Calculated properties

At the r2SCAN level, FrPtF₆ (R3̄m) ((0001) in-plane biaxial strain of +2%, no out-of-plane cell relaxation) shows a density of states within about 0.2 eV of the Fermi energy of 1.742 states/eV per atom, a total energy per atom referenced to zero strain of 1.484 meV per atom and an average of the two in-plane principal stresses (tension taken as positive) of 0.465 GPa.
At the r²SCAN+SOC level, Ca6PtAg (Amm2) shows a density of states within about 0.2 eV of the Fermi energy of 0.715 states/eV per atom.
According to r²SCAN-L, hexagonal TiB₂ ((101̄0) in-plane biaxial strain of +2.4%, no out-of-plane cell relaxation) has a density of states within about 0.2 eV of the Fermi energy of 0.149 states/eV per atom, a total energy per atom referenced to zero strain of 18.31 meV per atom and an average of the two in-plane principal stresses (tension taken as positive) of 14.10 GPa.
According to LDA, Li₂MgGa (Fm3̄m) has a density of states within about 0.2 eV of the Fermi energy of 0.291 states/eV per atom and a mean Fermi velocity ⟨vF⟩ of 9.556 10⁵ m/s.
According to r²SCAN+rVV10, Hf₃NbC₂N₂ (Pmm2) has a density of states within about 0.2 eV of the Fermi energy of 0.237 states/eV per atom.
At the PBEsol+SOC level, Ti₄ZrRh (P4/mmm) shows a density of states within about 0.2 eV of the Fermi energy of 1.029 states/eV per atom.
According to r2SCAN, LiFePb₂O₆ (R3) has a density of states within about 0.2 eV of the Fermi energy of 0.279 states/eV per atom, a spin polarization ratio near the Fermi energy of -72.34 % and a maximum local spin moment of 1.391 Bohr magnetons.
At the PBEsol level, TiMo3CN3 (Pm-3m) (on the lattice of TiNb3CN3) shows a density of states within about 0.2 eV of the Fermi energy of 0.618 states/eV per atom.
At the WC level, TiMo₂ (Fd3̄m) shows a density of states within about 0.2 eV of the Fermi energy of 0.586 states/eV per atom.
At the rSCAN level, Ti₃CN₂ (P3̄m1) shows a density of states within about 0.2 eV of the Fermi energy of 0.374 states/eV per atom.
According to optB86b-vdW, Ga₄BSb₅ (R3m) (same cell size and shape as Al₄BSb₅) has a density of states within about 0.2 eV of the Fermi energy of 0.040 states/eV per atom.
According to PBEsol, In₃Se (R3̄m) has a density of states within about 0.2 eV of the Fermi energy of 0.362 states/eV per atom, a mean Fermi velocity ⟨vF⟩ of 9.434 10⁵ m/s, a direction-averaged ωp of 6.045 eV, a Drude ħω_p (ab-plane component) of 5.954 eV, a Drude plasma frequency for light polarized along c of 6.225 eV and an orientationally averaged ρλ figure of merit of 13.99 10⁻¹⁶ Ω m².